Simulation summary

baddeleyite (ZrO2), germanium substituting for zirconium paired with a missing oxygen atom, charge +1, spin 1/2, on the O site with 3 Zr at a mean 2.09 Å, about C1 symmetry, nucleus: O with 3 Zr at 2.10 to 2.20 Å, 2.45 Å from the atom with the most spin / r2SCAN on HSE06 geometries (remark: this charge is never the stable one) / spin-up minus spin-down electron count in the atom's Voronoi cell 0.046 electrons
B1 PbS, antimony substituting for lead / r2SCAN+rVV10 with HSE06 band edges + a hydrogenic model with r2SCAN's band mass (remark: spin-orbit coupling matters here, and is left out; this method missed its lab check) / trap level Et − Ev (+/0) 0.80 eV / trap depth Ec − Et (+/0) 0.00 eV
the reaction CH3CH(CH3)OH* → CH3CH(CH3)O* + H* on Rh(111) precovered with 1.3 hfac per nm², 1.57 nm² cell, hfac: hexafluoroacetylacetonate / harmonic transition-state theory on rev-vdW-DF2 (remark: this method missed its lab check on clean surfaces' barriers; the barrier may be too high, as the path starts above the reactants' lowest state; any barrier to entering the layer is left out; may be too fast, as any rise to the separated fragments isn't counted) / log10 γ (reaction probability per gas-phase collision with the surface, no blocking by the layer, 300 °C) -0.8
alpha-GaN, cadmium substituting for gallium paired with manganese substituting for gallium, charge 0, spin 3/2, about Cs symmetry, nucleus: Mn with 4 N at 1.79 to 1.94 Å, part of the defect and with the most spin / PBEsol on HSE06 geometries / spin-up minus spin-down electron count in the atom's Voronoi cell 2.686 electrons
S diffusion along the coincidence interface of Ru(0001) with Si-terminated 3C-SiC(111), 4:3 coincidence cell, rotation angle 30°, SiC strained by 1.4% and 1.4% / r2SCAN (remark: this method missed its lab check; an idealized interface) / Ea along [2-1-10], with any defect formation energy included 2.17 eV / Ea along [01-10], with any defect formation energy included 2.17 eV / activation energy difference relative to bulk diffusion, along the easiest direction -0.82 eV / Qgb,min − Q_bulk + E_seg -2.25 eV
(100) surface of Si0.5Ge0.5 in the 2×1 reconstruction with one F at each end of every dimer, etch step H(g) → H (on the site's neighbour Si), with the surface's Si-Si parted (the first reaction of H• near the Si-Si back bond of (*Ge)(*GeF)(*Si)SiF), near the site: one Si that starts bonded to Si at 2.35, Si at 2.36, Si at 2.37 and Ge at 2.40 Å, 1.22 nm² cell / r2SCAN+rVV10 (remark: not checked against measurements; one random arrangement of the alloy) / reaction energy ΔEr (product relative to isolated reactants) -1.04 eV
cubic AlRu (Pm-3m), diffusion of interstitial iodine, at rest: I in an Al site, Al expelled, highest 3D-diffusion saddle, I neighbours 4 Ru, 4 Al, host Ru off lattice sites / r2SCAN / closest I-Ru contact 2.36 Å / closest I-Al contact 2.40 Å / distance from I to the nearest ideal Ru lattice site (vacant) 1.41 Å
C interstitial near the Al2O3/4H-SiC(0001) interface, 1.7 Å into the 4H-SiC from interface 2, the C face, (000-1), of 4H-SiC against Al2O3, bonded to 2 C at charge +2, bonded to 2 C + 1 Si at charge -2 / r2SCAN (remark: one site in one model; a metastable level in HSE06; includes a wider rearrangement of the stack; the defect moves or rebonds away from this site; not converged with the cell's size; the same calculation in HSE06 missed its lab check) / Et − Ev (+2/+1), 4H-SiC 1.23 eV / Et − Ev (+1/0), 4H-SiC 0.28 eV